With DFT-PBEsol, we obtain for Ag$_2$FBr (space group Amm2, No. 38) (under 8 GPa pressure) a change in cell volume of -13.34 %.

Calculations on ZrTiSrBaO$_6$ (space group Pmmm, No. 47) with DFT-PBEsol yield an average electron effective mass of 0.59 m0.

Calculations on YGa$_4$InN$_6$ (space group Cm, No. 8) with HSE06@PBE yield a calculated band-gap energy of 2.4 eV.

With HSE06@PBE, we obtain for AgLi$_5$Cl$_6$ (space group C2/m, No. 12) a calculated direct gap E$_g$,dir of 5.366 eV.

Calculations on MnCs$_2$Ge$_3$O$_9$ (space group P6$_3$/m, No. 176) with PBE+U yield an E$_{form}$ of -2.1 eV/atom.

Calculations on ZnMnCl$_2$Br$_2$ (space group C2/m, No. 12) with rVV10 (remark: without LO-TO splitting) yield a highest Γ-point phonon frequency of 232 cm⁻¹.

With DFT-PBEsol, we obtain for CoFe (space group Imma) an E$_{form}$ of 0.1 eV/atom.

Calculations on TaTi3Si3Ge (space group Pmm2) (-2.4% biaxial strain in the (001) plane) with DFT-PBEsol yield a near-Fermi-level density of states (DOS, window half-width ≈ 0.2 eV) of 0.550 states/eV per atom, an energy relative to the unstrained structure of 8.595 meV per atom and an average in-plane normal stress (+ tensile, − compressive) of -3.998 GPa.

Calculations on MoNbO$_4$ (space group Cmmm, No. 65) with DFT (LDA) yield a near-Fermi-level density of states (DOS, window half-width ≈ 0.2 eV) of 0.574 states/eV per atom.

With MS2, we obtain for TaInSn$_2$O$_6$ (space group P4/mmm, No. 123) an average volume per atom of 14 Å³ per atom.

With PET-MAD-S 1.6 (machine-learned potential), we obtain for Sc$_2$F$_3$Cl$_3$ (space group P$\bar{6}$m2, No. 187) (remark: without LO-TO splitting) a highest Γ-point phonon frequency of 418 cm⁻¹.

Calculations on Al$_3$TaHfC$_4$ (space group P$\bar{6}$m2, No. 187) (-1.6% axial strain in the [1$\bar{1}$00] direction) with SevenNet-l3i5 (machine-learned potential) yield an energy relative to the unstrained structure of 2.449 meV per atom and a σ$_{uniaxial}$ (tensile > 0) of -4.251 GPa.